Simulation summary

With rev-vdW-DF2//r²SCAN+rVV10, we obtain for the etch step (*Si)(*SiH)2Si• + Br2(g) → (*Si)(*SiH)2SiBr + Br(g) (the dangling bond taking Br from Br2) on Si(110) with a single hydrogen atom chemisorbed on each first-layer silicon atom (1.25 nm² slab model) (remark: not checked against measurements) a desorption energy of the gaseous product of 0.62 eV.

Calculations on ruthenium monosilicide (RuSi) (space group #221) (uniaxial tension along [100] superimposed on a constant hydrostatic tensile stress of 2 GPa, other stress components relaxed, stress and strain relative to the hydrostatic state) with r²SCAN (remark: past the first instability in r2SCAN) yield a distance between the Ru-Ru neighbours that the load stretches most (at 8.8% tensile strain) of 3.176 Å, a distance between the Ru-Ru neighbours that the load stretches most (at 10% tensile strain) of 3.212 Å, a distance between the Ru-Ru neighbours that the load stretches most (at 10.9% tensile strain) of 3.239 Å, a distance between the Ru-Ru neighbours that the load stretches most (at 12.5% tensile strain) of 3.285 Å and a distance between the Ru-Ru neighbours that the load stretches most (at 15% tensile strain) of 3.358 Å.

Calculations on a Pt_{Al} center in corundum (aluminum oxide) (charge +2, spin 1/2, about C1 symmetry, nucleus: O with 3 Al at 1.92 to 2.11 Å and 1 Pt at 1.95 Å, 1.95 Å from the atom with the most spin) with HSE yield an isotropic ¹⁷O hyperfine coupling a of -2.47 MHz, an axial ¹⁷O hyperfine coupling b (A∥ = a + 2b) of -8.65 MHz, a quadrupole coupling eQVzz/h of ¹⁷O of -6.04 MHz, a field-gradient asymmetry η of 0.61, a net spin on the atom (in its Voronoi cell) of 0.040 electrons and a net s spin on the atom (in its PAW sphere) of 0.001 electrons.

With r²SCAN, we obtain for a single Ir interstitial in amorphous sp² BN (defect charge 0, energetically preferred site of each cell, arithmetic mean over cells) (remark: not checked against measurements; the glass is a bond-switching model; the guest binds to a flaw of the glass in some cells; the glass settled further in some cells) a solution energy (against bulk Ir) of 2.35 eV and a solution energy (against a free Ir atom) of -4.76 eV.

Calculations on the H_i–H_i defect pair in molybdenum (Mo) (space group #229) (supercell with 108 lattice sites) with r²SCAN (remark: not checked against measurements) yield a binding energy (of the most stable configuration found, positive if they attract) of 0.022 eV.

With rev-vdW-DF2, we obtain for the reaction Rh(acac)(cod)* → Rh(cyclo[CCH2CH2CHCHCH2CH2CH])(acac)* + H* on Rh(211) precovered with 7.3 CO per nm² (1.78 nm² cell, acac: acetylacetonate, cod: 1,5-cyclooctadiene) (remark: this method missed its lab check on clean surfaces' barriers) an activation barrier from the adsorbed reactant of 0.79 eV, an energy of the transition state relative to the gas-phase reactant of -1.25 eV and an energy of the transition state less that on the clean surface, both relative to the gas of 2.00 eV.

With DD-PBE0 on HSE06 geometries, we obtain for Ag on C's site in C (space group Fd-3m) (charge 0, spin 3/2, about Td symmetry, nucleus: C with 4 C at 1.49 to 1.56 Å, 2.58 Å from the atom with the most spin, mean of 12 alike) an isotropic ¹³C hyperfine coupling a of -4.82 MHz, an axial ¹³C hyperfine coupling b (A∥ = a + 2b) of 0.58 MHz and a net spin on the atom (in its Voronoi cell) of 0.007 electrons.

With HISS, we obtain for H_{i}–C_{i} in 4H-silicon carbide (space group #186) (total magnetic moment 1 μB for q = 0 and 0 μB for q = -1, metastable configuration at q = -1) (remark: such values missed their lab check) a relaxation energy (charge 0, from the geometry of charge -1) of 0.40 eV, a Huang Rhys factor (charge 0, from the geometry of charge -1) of 4.5, an effective phonon energy (charge 0, along the 0/-1 configuration coordinate) of 81 meV, a relaxation energy (charge -1, from the geometry of charge 0) of 0.37 eV, a Huang Rhys factor (charge -1, from the geometry of charge 0) of 4.3 and an effective phonon energy (charge -1, along the 0/-1 configuration coordinate) of 81 meV.